CHGNet 0.3.0 (machine-learned potential) run on Mg2 Mn3 O8 (space group #12) finished: atomic volume = 10.7 Å3/atom
DFT (PBEsol) run on Co3 Ge2 Si1 Ti3 (space group #174), uniaxial strain ∥ [1-100]: +3.6%, transverse dimensions constant finished: density of states within about 0.2 eV of the Fermi energy = 0.840 states/eV per atom, E(ε) − E(0) = 15.03 meV per atom, longitudinal stress in uniaxial tension (+) or compression (−) = 9.710 GPa